Simulation summary

r²SCAN predicts that the (010) face of CsCdP in Cmcm, orthorhombic has a surface energy γ of 0.24 J m⁻².